hybrid DFT (HSE06) gives zirconium-site palladium (PdZr) in baddeleyite (ZrO$_2$) (charge -3, spin 1/2, about C1 symmetry, nucleus: O with 3 Zr at 2.12 to 2.17 Å and 1 Pd at 2.26 Å, 2.26 Å from the atom with the most spin) (remark: the sign means little, as η is near 1) an oxygen-17 quadrupole coupling constant (QCC) of 1.33 MHz and a η$_Q$ of 1.

r2SCAN on HSE06 geometries predicts that the copper–tin complex (Cu$_{\mathrm{i}}$–Sn$_{\mathrm{Hf}}$) in monoclinic HfO$_2$ (charge +2, spin 1/2, about C1 symmetry, nucleus: O with 1 Cu at 1.91 Å and 3 Hf at 2.15 to 2.21 Å, 1.91 Å from the atom with the most spin) has an oxygen-17 quadrupole coupling constant (QCC) of -3.49 MHz and a N↑ − N↓ in the atom's Voronoi cell of 0.105 electrons.

r2SCAN on HSE06 geometries predicts that the silicon–calcium complex (SiAl–CaAl) in α-Al$_2$O$_3$ [R$\bar{3}$c] (charge +2, spin 1, about C1 symmetry, nucleus: O with 4 Al at 1.88 to 2.15 Å and 1 O at 2.13 Å, 7.14 Å from the atom with the most spin) has an oxygen-17 quadrupole coupling constant (QCC) of -7.39 MHz and a N↑ − N↓ in the atom's Voronoi cell of 0.444 electrons.

r2SCAN on HSE06 geometries gives hafnium-site nickel (NiHf) in zircon-type HfSiO$_4$ (charge 0, spin 1, about C1 symmetry, nucleus: O with 1 Si at 1.62 Å, 1 Ni at 2.12 Å and 1 Hf at 2.17 Å, 2.12 Å from the atom with the most spin) an oxygen-17 quadrupole coupling constant (QCC) of 3.38 MHz and a N↑ − N↓ in the atom's Voronoi cell of 0.034 electrons.